Simulation summary

the aqueous oxidation of the Si-Ge bond of Si(OH)3-GeH3 (a cluster model of SiGe) by H2O2, 3 further explicit waters, etchant at 1 mol/L, an alternative to the lowest path found, multistep oxidation by ωB97M-V/C-PCM//B3LYP-D4 (remark: this method missed its lab check; ωB97M-V's barriers for Ge and SiGe are far above those from measured etch rates) → ΔG‡ at 25 °C (maximum rise in G from the reactants or any prior minimum) 93.0 kJ/mol
the aqueous cleavage of the Si-Cl bond of Si(OSiH3)(OH)2-Cl (a cluster model of SiO2 with leftover Cl) by acid hydrolysis with H3O⁺, 3 further explicit waters, etchant at 1 mol/L, associative path by ωB97M-V/SMD//B3LYP-D4 (remark: this method missed its lab check; probably too high, as the hydronium must stay beside the bond) → ΔG‡ at 25 °C (maximum rise in G from the reactants or any prior minimum) 61.2 kJ/mol, log10(k_Eyring/s⁻¹) per bond at 25 °C with 1 mol/L etchant 2.1, dilute-limit log k at 25 °C (k = second-order Eyring rate constant per bond in M⁻¹ s⁻¹) 2.1